DFT results

Task: estimate the GGA-PBEsol result for InB₃P₃As in Cm.
Answer: volume 15.2 Å³ per atom